Calculated properties

Q: What does DFT-HSE06 give for Tl2SrO4 [Pnma]?
A: The calculated least direct gap is 1.18 eV and the calculated band gap with spin-orbit coupling is 1.16 eV.